First-principles data

Crystal, System, Functional, Normal stress σ at a strain of 0% [GPa], Normal stress σ at a strain of 3% [GPa], Normal stress σ at a strain of 6% [GPa], Normal stress σ at a strain of 9% [GPa], Normal stress σ at a strain of 12% [GPa], Normal stress σ at a strain of 12.75% [GPa]
the Σ9 (221)[1-10] symmetric tilt grain boundary in fcc Cu, "pulled along its normal at 0 K with the lateral lattice held, 80-site bicrystal 5.1 Å across at its narrowest with boundaries 12 Å apart, 450 eV cutoff, strain counted from the clean bicrystal's length, tension positive", RPBE, -0.2, 4.2, 7.5, 10.1, 11.9, 8.9